First-principles data

## Al$_{2}$SeS$_{2}$ in Cc
HSE06 results
direction-averaged hole mass m$_{h}$ (harmonic mean): 1.125 mₑ
ΔH$_{mix}$ relative to Al$_{2}$S$_{3}$ (Imm2) and Al$_{2}$Se$_{3}$ (Imm2): 4.636 meV atom⁻¹

## Fr$_{4}$TiSe$_{4}$ in I$\bar{4}$2m, V$_\text{Se}$ (q = 0) defect, calculated in a cell of 36 atoms
HSE06 results
computed largest energy gap near the Fermi level: 1.830 eV
computed highest occupied to lowest unoccupied eigenvalue gap: 0.964 eV

## Ti2CoNiSi2 in Pmc21, (010) surface, 20.7 Å film
HSE06 results
remark: doubtful: it includes the strain energy of another functional's geometry
E$_{surf}$: 2.79 J m⁻²

## Mg$_{3}$Tl$_{4}$Al$_{2}$ in C2/m
WC results
DOS within ~0.4 eV of E$_{F}$: 0.400 states/eV per atom

## Sc$_{3}$RhGaAl$_{2}$Sn$_{2}$, (010) slab, approximately 12 Å in thickness, {10-10}-oriented with respect to the parent hexagonal axes
PBEsol results
computed band gap: 0.00 eV

## CaLa$_{2}$Zn in Immm, (0 0 1) surface, 12.3 Å thick film
mBEEF results
electron work function: 2.54 eV

## InGa$_{2}$As$_{3}$ in Pmm2, Ga$_\text{In}$ (q = 0) defect, 24-atom cell, μ$_{i}$ = μ$_{i}$(pure element)
AM05 results
remark: doubtful: it includes the strain energy of another functional's geometry
energy of formation: -0.31 eV

## TiSnPt2S8 in P2/m, Rh substituting for Pt (site 1 of 2), 1 in 4
PBEsol+DMFT results
maximum long-time d-shell magnetic moment in the paramagnetic phase: 0.078 Bohr magnetons
maximum short-time (τ = 0) d-shell moment: 1.430 Bohr magnetons

## ordered Ga$_{0.5}$Al$_{0.5}$BN$_{2}$ in P3m1
HSE06 results
enthalpy of formation: -0.74 eV per atom

## V2S3 in R-3c, (10-11) surface, 4.6 Å film
TM results
DOS within ~0.2 eV of E$_{F}$: 0.489 states/eV per atom
spin polarization ratio near the Fermi energy: -27.81 %
maximum local spin moment: 1.317 Bohr magnetons

## Ru$_{4}$Co, (0001) slab, approx. thickness: 11 Å, orientation: {111} (parent cubic basis), substitution: Fe for outermost Ru
r2SCAN results
remark: doubtful
electron work function: 4.67 eV

## SbTe in P$\bar{3}$m1, Bi$_\text{Sb}$ defect (site 1 of 3), 1 out of 24
r2SCAN+rVV10 results
substitution energy: -0.32 eV